Simulation summary

Q: What does DFT (PBEsol) give for Ru randomly substituted for Ti in TiSi2 [Fddd, no. 70] (concentration 9% on the titanium sublattice, 2.9 per 100 sites overall)?
A: The mass density is 4.40 g/cm^3 and the volume change relative to the perfect crystal with the same number of lattice sites (uncertainty at least 0.5 percentage points) is -0.9 %.

Q: What does DFT (PBEsol) give for S randomly substituted for Mo in Mo [Im-3m, no. 229] (defect-to-lattice-site ratio 12.0:100)?
A: The mass density is 9.83 g/cm^3 and the volume change relative to the perfect crystal with the same number of lattice sites (uncertainty at least 0.5 percentage points) is -2.0 %.

Q: What does r2SCAN+rVV10 give for the P21/c monoclinic phase of ZrO2 with Ca dopants on 3.12% of cation sites and W co-dopants on 3.12% (no applied stress, one SQS realization with cell contents Zr30CaWO64)?
A: The ρ is 5.908 g/cm^3 and the effective IR-active phonon frequency is 343 1/cm.

Q: What does DFT (PBEsol) give for Nb randomly substituted for Al in NiAl [Pm-3m, no. 221] (12% of Al sites or 6.1 defects per 100 total sites, initial magnetic moments parallel)?
A: The mass density is 6.43 g/cm^3 and the volume change relative to the perfect crystal with the same number of lattice sites (uncertainty at least 0.5 percentage points) is 3.8 %.

Task: estimate the DFT (PBEsol) result for Ar randomly substituted for Ir in Ir [Fm-3m, no. 225] (defect-to-lattice-site ratio 2.9:100).
Answer: mass density 21.9 g/cm^3 and volume change relative to the perfect crystal with the same number of lattice sites (uncertainty at least 0.5 percentage points) 1.1 %

Q: What does rev-vdW-DF2 give for solid Tm(C17H29)2(BH4) (C17H29 has SMILES CC(C)(C)c1cc(C(C)(C)C)[c-](C(C)(C)C)c1) (molecular crystal in the C2/c structure, primitive cell of 2 formula units)?
A: The ρ is 1.343 g/cm^3 and the unique-axis length is 16.003 angstrom.

Q: What does rev-vdW-DF2 give for solid Zn(C13H22N)(Et) (C13H22N has SMILES Cc1c(C)c(CCN(C)C)[c-](C)c1C) (molecular crystal, space group P21/c, 8 formula units per primitive cell)?
A: The ρ is 1.287 g/cm^3 and the unique-axis length is 20.308 angstrom.

Task: estimate the rev-vdW-DF2 result for HgI2(s) (layered solid with P42/nmc symmetry and 2 formula units per primitive unit cell) (remark: the volume may be wrong, to judge by measurements).
Answer: ρ 6.180 g/cm^3, lattice constant a 4.417 Å, lattice constant c 12.515 Å and lowest optical phonon frequency ω_opt(Γ) 14 1/cm

Q: What does r2SCAN+rVV10 give for the P21/c monoclinic phase of ZrO2 with Si dopants on 3.12% of cation sites and Ti co-dopants on 3.12% (no applied stress, one SQS realization with cell contents Zr30SiTiO64)?
A: The ρ is 5.689 g/cm^3 and the effective IR-active phonon frequency is 346 1/cm.

Q: What does r2SCAN+rVV10 give for tetragonal (P42/nmc) ZrO2 co-doped with 6.25 at.% Ca and 12.5 at.% Ta (cation basis) (no applied stress, one SQS realization with cell contents Zr26Ta4Ca2O64)?
A: The ρ is 6.476 g/cm^3.

Q: What does r2SCAN+rVV10 give for polar orthorhombic (Pca21) HfO2 with Sr on 3.12% of the cation sites, compensating vacancies on 1.56% of the O sites and uncompensated vacancies on 3.12% of the O sites (stress-free, one quasi-random Hf31SrO61 cell)?
A: The ρ is 10.307 g/cm^3 and the effective IR-active phonon frequency is 308 1/cm.

Q: What does r2SCAN+rVV10 give for La/Cl co-substituted polar orthorhombic ZrO2, La at 6.25% of the cation sublattice and Cl at 3.12% of the anion sublattice (no applied stress, one SQS realization with cell contents Zr30La2O62Cl2)?
A: The ρ is 6.013 g/cm^3 and the effective IR-active phonon frequency is 287 1/cm.